Simulation summary

| Compound | Symmetry | System | Theory | Lowest optical phonon at the zone centre (negative if imaginary) [cm⁻¹] |
|---|---|---|---|---|
| HfTa3C4 | #221 | at 5 GPa | GGA-PBE | 151.2 |
| CuPt-ordered InGaAs2 | #160 | - | revPBE+D3(BJ) | 44.40 |
| wurtzite AlP | P63mc | - | WC | 99.18 |
| In2Ga2P3Sb | #8 | - | PET-OMat-S (machine-learned potential) | 40.63 |
| SnGeSi4 | #44 | -0.75% biaxial strain in the (001) plane | GGA-PBEsol | 69.91 |
| WMoS2Se2 | Pm | -4.5% biaxial strain in the (001) plane, other dimensions held | GFN1-xTB (tight binding) | 119.3 |
| wurtzite InSb | P63mc | +2% biaxial strain in the (0001) plane | LDA | 29.11 |
| Ti3Al | P63/mmc | +1.2% shear strain between [0001] and [1-100] | PET-MAD-S 1.6 (machine-learned potential) | 138.5 |